DFT results

IrAl2 (Fm-3m), +2% uniaxial strain along [111], other dimensions held by CHGNet 0.3.0 (machine-learned potential) → strain energy 2.963 meV per atom, σ (uniaxial, tension positive) 2.763 GPa
rhombohedral TaBiBa$_{2}$O$_{6}$ by hybrid DFT (HSE06) → average volume per atom 15.7 A^3/atom
CTe$_{2}$ (P4$_{2}$/mnm), at a pressure of 8 GPa by r²SCAN+D3(BJ) → average volume per atom 22.9 A^3/atom
TaNb3As2N2 (Cm), at 3 GPa by DFT (r2SCAN) → average volume per atom 13.9 A^3/atom